monoclinic dicalcium ruthenate (Ca2RuO4) (space group P21/c) by r2SCAN => rms displacement along one axis at 298 K (Ca) 0.097 Å, rms displacement along one axis at 298 K (Ru) 0.061 Å, rms displacement along one axis at 298 K (O) 0.094 Å
L21 Ni2TiGa by r2SCAN => rms displacement along one axis at 298 K (Ni) 0.108 Å, rms displacement along one axis at 298 K (Ti) 0.083 Å, rms displacement along one axis at 298 K (Ga) 0.088 Å
orthorhombic AgInTeSe (space group I212121) by r2SCAN+rVV10 => rms displacement along one axis at 298 K (Ag) 0.205 Å, rms displacement along one axis at 298 K (In) 0.140 Å, rms displacement along one axis at 298 K (Te) 0.145 Å, rms displacement along one axis at 298 K (Se) 0.147 Å
monoclinic Co2MnSe4 (space group C2/m) by r2SCAN => rms displacement along one axis at 298 K (Co) 0.078 Å, rms displacement along one axis at 298 K (Mn) 0.098 Å, rms displacement along one axis at 298 K (Se) 0.084 Å
triclinic Ca4TaN4 (space group P-1) by r2SCAN => rms displacement along one axis at 298 K (Ca) 0.089 Å, rms displacement along one axis at 298 K (Ta) 0.066 Å, rms displacement along one axis at 298 K (N) 0.092 Å
Cs3Ba2USe6 (space group C2/m) by r2SCAN+rVV10 => rms displacement along one axis at 298 K (Cs) 0.161 Å, rms displacement along one axis at 298 K (Ba) 0.116 Å, rms displacement along one axis at 298 K (U) 0.093 Å, rms displacement along one axis at 298 K (Se) 0.118 Å
hexagonal BaZnSi (space group P63/mmc) by r2SCAN => rms displacement along one axis at 298 K (Ba) 0.104 Å, rms displacement along one axis at 298 K (Zn) 0.098 Å, rms displacement along one axis at 298 K (Si) 0.098 Å
Cu2CdSiSe4 (space group Pmn21) by r2SCAN => rms displacement along one axis at 298 K (Cu) 0.135 Å, rms displacement along one axis at 298 K (Cd) 0.131 Å, rms displacement along one axis at 298 K (Si) 0.093 Å, rms displacement along one axis at 298 K (Se) 0.103 Å
Zn2P2Se6 (space group R-3) by r2SCAN+rVV10 => rms displacement along one axis at 298 K (Zn) 0.155 Å, rms displacement along one axis at 298 K (P) 0.106 Å, rms displacement along one axis at 298 K (Se) 0.119 Å
tetragonal Zr5TaSi4 (space group P4/m) by r2SCAN => rms displacement along one axis at 298 K (Zr) 0.059 Å, rms displacement along one axis at 298 K (Ta) 0.059 Å, rms displacement along one axis at 298 K (Si) 0.064 Å
MnCuSb (space group F-43m) by r2SCAN => rms displacement along one axis at 298 K (Mn) 0.109 Å, rms displacement along one axis at 298 K (Cu) 0.097 Å, rms displacement along one axis at 298 K (Sb) 0.084 Å
CaTi(BO3)2 (space group R-3) by r2SCAN => rms displacement along one axis at 298 K (Ca) 0.086 Å, rms displacement along one axis at 298 K (Ti) 0.067 Å, rms displacement along one axis at 298 K (B) 0.073 Å, rms displacement along one axis at 298 K (O) 0.083 Å
CuCo4AlSe8 (space group F-43m) by r2SCAN => rms displacement along one axis at 298 K (Cu) 0.097 Å, rms displacement along one axis at 298 K (Co) 0.068 Å, rms displacement along one axis at 298 K (Al) 0.079 Å, rms displacement along one axis at 298 K (Se) 0.073 Å
monoclinic scandium(III) sulfide (Sc2S3) (space group C2/m) by r2SCAN => rms displacement along one axis at 298 K (Sc) 0.086 Å, rms displacement along one axis at 298 K (S) 0.084 Å
monoclinic Bi5Fe2O12 (space group C2/m) by r2SCAN+U => rms displacement along one axis at 298 K (Bi) 0.082 Å, rms displacement along one axis at 298 K (Fe) 0.076 Å, rms displacement along one axis at 298 K (O) 0.095 Å
Gd2MoO6 (space group I41/acd) by r2SCAN => rms displacement along one axis at 298 K (Gd) 0.069 Å, rms displacement along one axis at 298 K (Mo) 0.086 Å, rms displacement along one axis at 298 K (O) 0.096 Å
morinite (NaCa2Al2(PO4)2(OH)F4·2H2O) by r2SCAN => rms displacement along one axis at 298 K (F) 0.095 Å
kappa-alumina by r2SCAN => rms displacement along one axis at 298 K (Al) 0.058 Å, rms displacement along one axis at 298 K (O) 0.064 Å
perovskite NdRhO3 by r2SCAN => rms displacement along one axis at 298 K (Nd) 0.068 Å, rms displacement along one axis at 298 K (Rh) 0.055 Å, rms displacement along one axis at 298 K (O) 0.078 Å
orthorhombic Ba2BiFeS5 (space group Pnma) by r2SCAN+rVV10 => rms displacement along one axis at 298 K (Ba) 0.107 Å, rms displacement along one axis at 298 K (Bi) 0.111 Å, rms displacement along one axis at 298 K (Fe) 0.098 Å, rms displacement along one axis at 298 K (S) 0.111 Å
Ba3ErRu2O9 (space group P63/mmc) by r2SCAN => rms displacement along one axis at 298 K (Ba) 0.090 Å, rms displacement along one axis at 298 K (Er) 0.059 Å, rms displacement along one axis at 298 K (Ru) 0.057 Å, rms displacement along one axis at 298 K (O) 0.094 Å
monoclinic CsCdAsO4 (space group P21/m) by r2SCAN => rms displacement along one axis at 298 K (Cs) 0.150 Å, rms displacement along one axis at 298 K (Cd) 0.117 Å, rms displacement along one axis at 298 K (As) 0.109 Å, rms displacement along one axis at 298 K (O) 0.137 Å
CdZnSeS (space group P3m1) by r2SCAN => rms displacement along one axis at 298 K (Cd) 0.137 Å, rms displacement along one axis at 298 K (Zn) 0.119 Å, rms displacement along one axis at 298 K (Se) 0.120 Å, rms displacement along one axis at 298 K (S) 0.102 Å
orthorhombic Ca2PF (space group Pmmn) by r2SCAN => rms displacement along one axis at 298 K (Ca) 0.092 Å, rms displacement along one axis at 298 K (P) 0.090 Å, rms displacement along one axis at 298 K (F) 0.105 Å
monoclinic InGa3N4 (space group Cm) by r2SCAN => rms displacement along one axis at 298 K (In) 0.064 Å, rms displacement along one axis at 298 K (Ga) 0.061 Å, rms displacement along one axis at 298 K (N) 0.066 Å
AlB2-type magnesium diboride (space group P6/mmm) by r2SCAN => rms displacement along one axis at 298 K (Mg) 0.070 Å, rms displacement along one axis at 298 K (B) 0.064 Å
Na2Mg2AsP (space group P4mm) by r2SCAN => rms displacement along one axis at 298 K (Na) 0.179 Å, rms displacement along one axis at 298 K (Mg) 0.102 Å, rms displacement along one axis at 298 K (As) 0.097 Å, rms displacement along one axis at 298 K (P) 0.098 Å
calcite calcium carbonate (space group R-3c) by r2SCAN => rms displacement along one axis at 298 K (Ca) 0.097 Å, rms displacement along one axis at 298 K (C) 0.093 Å, rms displacement along one axis at 298 K (O) 0.124 Å
Cs2Rb3KI6 (space group C2/m) by r2SCAN+rVV10 => rms displacement along one axis at 298 K (Cs) 0.192 Å, rms displacement along one axis at 298 K (Rb) 0.195 Å, rms displacement along one axis at 298 K (K) 0.205 Å, rms displacement along one axis at 298 K (I) 0.197 Å
tetragonal Mg30NiVO32 (space group P4/mmm) by r2SCAN+U => rms displacement along one axis at 298 K (Mg) 0.063 Å, rms displacement along one axis at 298 K (Ni) 0.058 Å, rms displacement along one axis at 298 K (V) 0.053 Å, rms displacement along one axis at 298 K (O) 0.063 Å
orthorhombic Rb2P3 (space group Fmmm) by r2SCAN+rVV10 => rms displacement along one axis at 298 K (Rb) 0.156 Å, rms displacement along one axis at 298 K (P) 0.155 Å
CuP4Se4I (space group Cmce) by r2SCAN+rVV10 => rms displacement along one axis at 298 K (Cu) 0.136 Å, rms displacement along one axis at 298 K (P) 0.129 Å, rms displacement along one axis at 298 K (Se) 0.147 Å, rms displacement along one axis at 298 K (I) 0.151 Å